First-principles data

1T'-MoTe$_2$ (001) on a monoclinic gallium(III) sulfide (010) substrate was studied in r2SCAN+rVV10 (remark: this method failed a lab check: work of separation), where its interfacial work of separation equals 0.26 J/m2.